Calculated properties

formula, space group, method, K_0 [GPa]
TiNb2C3, C2/m, r2SCAN meta-GGA, 296